First-principles data

r2SCAN+rVV10 predicts that an O atom (in a molecule with no bond to the surface; bonded to C and Si; one of 3 alike) of intact adsorbed Si(nPr)(OMe)3 on amorphous SiO2 with 4.1 Si-CH3 groups/nm² (coverage = 0.69/nm2) (remark: one small patch, and a learned potential made the glass) has a bond length O-C of 1.42 Å, a bond length O-Si of 1.63 Å and a height above the adsorbate-free surface's top heavy atom of 2.1 Å.